Crystal, System, Theory, Remark, Arrhenius activation energy of molecular desorption (250 °C) [eV], Log10 of the rate constant of molecular desorption in s⁻¹ (150 °C), Log10 of the rate constant of molecular desorption in s⁻¹ (250 °C), Log10 of the rate constant of molecular desorption in s⁻¹ (350 °C)
OH-terminated amorphous SiO₂ (4.1 OH nm⁻²), "HfI4 adsorbed on a full inhibitor layer of bis(dimethylamino)dimethylsilane (bound by SiMe2(NMe2)2 + H* → SiC4H12N* + C2H7N; 2.1 per nm²), in-plane cell area 1.45 nm²", transition-state theory on HSE06-D3(BJ)//r²SCAN+rVV10, not checked against measurements; one patch of a glass that a learned potential made; the slab has a lower form; with estimated vibrations, 0.95, 7.2, 9.4, 10.8